gaseous Mn(iPr-amd)2, name: bis(N,N'-diisopropylacetamidinato)manganese / binary-encounter-Bethe (BEB) theory on Hartree-Fock orbitals with an ωB97M-V threshold (remark: not checked against measurements; its ionization threshold is unsure) / total electron-impact ionization cross section at 50 eV 48.0 Å² / total electron-impact ionization cross section at 70 eV 51.5 Å² / total electron-impact ionization cross section at 100 eV 50.8 Å² / total electron-impact ionization cross section at 200 eV 41.0 Å² / total electron-impact ionization cross section at 500 eV 24.4 Å² / total electron-impact ionization cross section at 1000 eV 14.9 Å²
gaseous Fe(CO)4(SMe2), name: tetracarbonyl(dimethyl sulfide)iron / binary-encounter-Bethe (BEB) theory on G0W0 levels//ωB97X-D3(BJ) (remark: not checked against measurements) / total electron-impact ionization cross section at 50 eV 23.1 Å² / total electron-impact ionization cross section at 70 eV 25.4 Å² / total electron-impact ionization cross section at 100 eV 25.8 Å² / total electron-impact ionization cross section at 200 eV 21.8 Å² / total electron-impact ionization cross section at 500 eV 13.6 Å² / total electron-impact ionization cross section at 1000 eV 8.45 Å²
gaseous Nb(OH)4, name: tetrahydroxoniobium / binary-encounter-Bethe (BEB) theory on G0W0 levels//ωB97X-D3(BJ) (remark: not checked against measurements) / total electron-impact ionization cross section at 50 eV 12.3 Å² / total electron-impact ionization cross section at 70 eV 13.5 Å² / total electron-impact ionization cross section at 100 eV 13.6 Å² / total electron-impact ionization cross section at 200 eV 11.4 Å² / total electron-impact ionization cross section at 500 eV 7.05 Å² / total electron-impact ionization cross section at 1000 eV 4.36 Å²
gaseous CoH(CO)3, name: tricarbonylhydridocobalt / binary-encounter-Bethe (BEB) theory on G0W0 levels//ωB97X-D3(BJ) (remark: not checked against measurements) / total electron-impact ionization cross section at 50 eV 11.7 Å² / total electron-impact ionization cross section at 70 eV 13.1 Å² / total electron-impact ionization cross section at 100 eV 13.6 Å² / total electron-impact ionization cross section at 200 eV 12.1 Å² / total electron-impact ionization cross section at 500 eV 7.92 Å² / total electron-impact ionization cross section at 1000 eV 5.04 Å²
gaseous Y(NMe2)3, name: tris(dimethylamido)yttrium / binary-encounter-Bethe (BEB) theory on G0W0 levels//ωB97X-D3(BJ) (remark: not checked against measurements) / total electron-impact ionization cross section at 50 eV 30.8 Å² / total electron-impact ionization cross section at 70 eV 32.3 Å² / total electron-impact ionization cross section at 100 eV 31.2 Å² / total electron-impact ionization cross section at 200 eV 24.5 Å² / total electron-impact ionization cross section at 500 eV 14.3 Å² / total electron-impact ionization cross section at 1000 eV 8.60 Å²